MS2 gives the yttrium silver selenide Y<sub>5</sub>AgSe<sub>8</sub> (I-4, no. 82) (sheared by +3.38% between the [001] and [100] axes) a median energy of the optical transitions of 4.541 eV, an energy relative to the unstrained cell of 2.386 meV/atom and a shear stress of 0.975 GPa.
DFT-PBEsol gives the lanthanum fluoride LaF<sub>3</sub> (P6<sub>3</sub>/mmc, no. 194) a median energy of the optical transitions of 11.31 eV.
r²SCAN+D3(BJ) predicts that normal spinel MgAl<sub>2</sub>O<sub>4</sub> has a median energy of the optical transitions of 14.00 eV.
r²SCAN+D3(BJ) gives Sb4S2Se3Te (Pm) (on the lattice of In4S2Se3Te) a median energy of the optical transitions of 2.349 eV.
DFT-r2SCAN gives Al3GaNPAs2 (Cm) a median energy of the optical transitions of 5.075 eV.
r²SCAN+D3(BJ) gives the ruthenium oxide RuO<sub>4</sub> (C2/c, no. 15) (+0.75% [100] uniaxial strain) a median energy of the optical transitions of 4.703 eV, an energy relative to the unstrained cell of -0.015 meV/atom and a uniaxial stress, positive in tension of 0.202 GPa.
DFT-PBEsol gives CdSnBr6 (R-3) a median energy of the optical transitions of 5.287 eV.
rev-vdW-DF2 predicts that Hf<sub>2</sub>SnS<sub>4</sub>Se<sub>2</sub> (P3m1, no. 156) (+1.5% (0001) biaxial strain, out-of-plane dimension fixed) has a median energy of the optical transitions of 4.023 eV, an energy relative to the unstrained cell of 4.705 meV/atom and a mean in-plane stress, positive in tension of 2.196 GPa.